Calculated properties

| formula | symmetry | system | method | result |
|---|---|---|---|---|
| wurtzite GaN | P63mc, no. 186 | Fe_Ga–B_Ga complex, charge 0, spin 5/2, about C1 symmetry, nucleus: Ga with 4 N at 1.94 to 1.95 Å, 3.17 Å from the atom with the most spin | hybrid DFT (HSE06) | nuclear quadrupole coupling constant (NQCC) of gallium-69 4.13 MHz; EFG asymmetry (V_xx − V_yy)/V_zz 0.23; N↑ − N↓ in the atom's Voronoi cell 0.009 electrons; atomic s spin population ρ_s (PAW sphere) 0.002 electrons; p-orbital spin population in the atom's PAW sphere 0.005 electrons; integrated d spin density inside the atomic PAW sphere 0.003 electrons |
| beta-Ga₂O₃ | - | Tc on the Ga site, charge +3, spin 1/2, on the Ga site with 4 O at a mean 1.84 Å, about Cs symmetry, nucleus: Ga with 6 O at 1.87 to 2.18 Å, 3.35 Å from the atom with the most spin | r2SCAN on HSE06 geometries | nuclear quadrupole coupling constant (NQCC) of gallium-69 8.07 MHz; N↑ − N↓ in the atom's Voronoi cell 0.002 electrons |